First-principles data

one chlorine atom introduced into the amorphous Ru37Ta37N26 structure (in one cell, at the highest saddle of the easiest endless path, with nearby atoms Ru 2.23, Ru 2.26, Ta 2.37, Ta 2.40, Ru 2.48, Ta 2.90 Å away) was studied in r²SCAN (remark: a learned potential made the glass), where its Cl Bader charge equals -0.74 e, its approximate partial volume of Cl equals 19.7 Å^3 and its Δr_max over all host atoms (found for Ta) equals 0.99 Å.
Within r2SCAN on r2SCAN+rVV10 geometries, a Cl atom (bonded to Si, and to Ga of the surface) of intact adsorbed SiMe3Cl on bare β-Ga2O3(010) (coverage 0.73 per nm²) (remark: the surface is metastable, as it has a lower form; at best metastable, as a reacted form is lower) is found to have a net Bader charge of the chlorine atom in the ground state of -0.70 e, a q_Bader(Cl) with the core hole (hole charge included) of 0.00 e and an adsorbate's uptake of Bader electrons in response to core ionisation (overstates the charge transfer) of 0.16.